Simulation summary

LDA predicts that the (100) surface plane of cadmium mercury zinc selenide CdHg2Zn2Se5 (I-4m2) (8.3 Å thick) has an electron affinity (EA) of 4.60 eV.

N12 predicts that a (010)-oriented film of thallium indium iodide Tl4InI5 (approximately 10 Å thick) has an electron affinity (EA) of 2.67 eV.